Computed values

WPt2 (space group Immm) by r2SCAN meta-GGA => longest Pt–X distance (X = first-shell neighbor) 2.813 Å